With RPBE on r2SCAN geometries, we obtain for Ir interstitial migration in Pd2Si [P-62m, No. 189] (remark: not checked against measurements; the whole cell distorts, so it may depend on the cell's size) an in-plane migration barrier, (001) plane of 2.12 eV, a migration barrier in all three dimensions of 2.77 eV, a solution energy at the highest saddle point, relative to bulk Ir of 2.57 eV and an interstitial migration energy Em along a path that never takes a substitutional site of 2.70 eV.

With r2SCAN ΔSCF on r2SCAN+rVV10 geometries, we obtain for an N atom (in C2H6N; bonded to 2 C, and to 2 Ti of the surface) of the adsorbed product of the step Hf(NMe2)3* → Hf(NMe2)2* + NMe2* (earlier: Hf(NMe2)4 dissociates at its bond to NMe2) on bare TiN(100) (coverage 0.86 per nm²) (remark: its lab check passed, but had no case like this; the program warned about the relaxation's electronic state; the product may have lower forms) a N 1s BE (vs. EF, one-point calibration to experiment) of 397.84 eV, a binding energy offset of the nitrogen 1s photoemission peak from the substrate's own peak of 0.62 eV, a ΔBE_initial(N 1s) vs. substrate peak of -0.20 eV and a N 1s final-state shift vs. the substrate line of 0.82 eV.

Calculations on the etch step (*O)SiF3 + HF(g) + NH3(g) → *OH + NH3(g) + SiF4(g) (HF breaking the last Si-O back bond, with NH3 as the proton's relay; once the site has reacted with 2 HF) on hydroxylated α-quartz SiO2(10-10) with 7.6 vicinal silanols nm⁻² (computational cell spanning 1.31 nm² in the surface plane) with HSE06-D3(BJ)//r2SCAN+rVV10 with a ωB97M-V cluster correction (remark: not checked against measurements; a proton is already shared or passed in the adsorbed state) yield a co-adsorption energy of the two reactant molecules (negative if bound) of -1.61 eV.

With r2SCAN on HSE06 geometries, we obtain for Si on Hf's site next to Ti on Hf's site in HfSiO4 [I41/amd] (charge +1, spin 1/2, about C1 symmetry, nucleus: Si with 4 O at 1.56 to 1.68 Å, 1.68 Å from the atom with the most spin) (remark: the isotropic part lacks core polarization) a ²⁹Si a_iso of 27.8 MHz and a ²⁹Si anisotropic HFCC A_aniso (A∥ = A_iso + 2A_aniso) of -0.54 MHz.

With ωB97M-V/SMD//B3LYP-D4, we obtain for the aqueous cleavage of the Ge-Ge bond of GeH3-GeH3 (a cluster model of germanium) by water (helped by H3PO4) (3 additional explicit water molecules, 1 M etchant, direct pathway without adduct formation) (remark: this method missed its lab check; the change with temperature is unreliable; ωB97M-V's barriers for Ge and SiGe are far above those from measured etch rates) a ΔG‡ at 80 °C (maximum rise in G from the reactants or any prior minimum) of 187.0 kJ/mol, a base-10 logarithm of the per-bond Eyring rate in s⁻¹ at 80 °C and an etchant concentration of 1 mol L⁻¹ of -14.8, a ΔG‡ at 160 °C (maximum rise in G from the reactants or any prior minimum) of 201.6 kJ/mol and a base-10 logarithm of the per-bond Eyring rate in s⁻¹ at 160 °C and an etchant concentration of 1 mol L⁻¹ of -11.4.

Calculations on Mo-site Li in 3R-MoS2 with r2SCAN+rVV10 with HSE06 band edges (remark: a charge may not be stable; an unsure finite-size correction) yield a triple acceptor level (3-/2-) above Ev of 1.38 eV and a triple acceptor level (3-/2-) below Ec of 0.05 eV.

With hybrid DFT (HSE06), we obtain for Zn on Hf's site near the interface of amorphous HfO2 on amorphous InGa3Zn2O8 (1.7 Å into the amorphous HfO2 from interface 1, at a site bonded to 6 O) (remark: one site in one model; a metastable level; involves a charge at which the stack's own anions bond to each other; not converged with the cell's size; this method missed its lab check; includes rebonding) a mass-weighted structural difference between the equilibrium geometries in charge states 0 and -1 of 6.6 amu^½ Å.

With r2SCAN with a full core hole, we obtain for an O atom (neighbours Zn at 1.90 Å (which has 4 O), Zn at 1.95 Å (4 O), Zn at 2.01 Å (4 O), In at 2.16 Å (5 O)) in amorphous In-Zn oxide (In:Zn = 1:3) (defect-free, quenched sample 7, 1 eV broadening, energy scale calibrated to ZnO's measured peak) (remark: such values missed their lab check; a learned potential made the glass) an oxygen K-edge XAS onset (0.25 Mb cross-section threshold) of 532.17 eV, a center of gravity of the O K-edge absorption from 528 to 548 eV of 538.53 eV, an O K-edge XANES peak energy (peak 1 of 2) of 537.1 eV and an energy of the 2nd of 2 peaks in the O K-edge XANES of 541.5 eV.

With B2GP-PLYP-D3(BJ)//ωB97X-D3(BJ), we obtain for gaseous MgH(NEt2) (name: (diethylamido)hydridomagnesium) (remark: not checked against measurements; the ion is at best metastable) an adiabatic EA of 0.07 eV and a first VDE of the corresponding monoanion of 0.84 eV.

Calculations on interstitial H in amorphous In-Ga-Zn oxide (In:Ga:Zn = 1:3:6) (154-atom sample no. 1, Fermi level at the conduction band minimum, against ½H2) with DFT (r2SCAN) (remark: a learned potential made the glass; the activation energy is too high, to judge by measurements) yield a formation plus migration energy for long-range diffusion, from the lowest-energy site, charge state +1 of 0.11 eV.

With r2SCAN on HSE06 geometries, we obtain for Al-site Zn adjacent to Al-site Ca in α-Al2O3 (charge -1, spin 1/2, about C1 symmetry, nucleus: O with 3 Al at 1.85 to 1.97 Å, with the most spin) a ¹⁷O quadrupole coupling constant of -6.57 MHz and a spin density integrated over the atom's Voronoi cell of 0.446 electrons.

With DFT (r2SCAN), we obtain for an In atom (bonded to 6 O at 2.06 to 2.61 Å) in amorphous indium zinc oxide with an atomic In:Zn ratio of 5:1 (no defects, quench #4) (remark: such values missed their lab check, which had only other elements; a learned potential made the glass) a quadrupole coupling constant C_Q of ¹¹⁵In of 149 MHz and a quadrupolar asymmetry parameter ηQ of 0.82.